Simulation summary

Within r²SCAN+U, CrNb2O6 in Cmmm is found to have a density of 4.61 g/cm³ and an energy above competing phases of 148 meV/atom.